Calculated properties

Calculations on SnPtS2Se2 in P-3m1 with PBE+D3(BJ) (remark: doubtful: the gap is so narrow that the bands may be inverted) yield a hole eff. mass (directional harmonic avg.) of 0.782 m_0. With DFT-PBE, we obtain for monoclinic Na2Bi2S3Te in Cm (uniaxial strain ε = -0.8% along [100]) a hole eff. mass (directional harmonic avg.) of 0.732 m_0, an E_strain of 0.263 meV per atom and a tension-positive uniaxial stress of -0.309 GPa.